Simulation summary

Crystal; Symmetry; Functional; Remark; Energy of formation [eV per atom]
AuGaSSe; No. 8; optB88-vdW; doubtful: it includes the strain energy of another functional's geometry; -0.2
CsAgTe; P4/nmm; r²SCAN; -; -0.7
TaRhFe; No. 194; PET-OMat-S (machine-learned potential); -; -0.3
Zr3Sc2Zn; No. 123; r2SCAN+D3(BJ)-ATM; -; -0.1
GePtO4; No. 10; MACE-MPA-0 (machine-learned potential); doubtful; -1.1
Cd3HgSTe3; No. 160; AM05; doubtful: it includes the strain energy of another functional's geometry; -0.3
Co5NiAl2; No. 139; GGA-PBEsol; -; -0.2
MoTaW4; No. 65; MS-B86bl; -; -0.1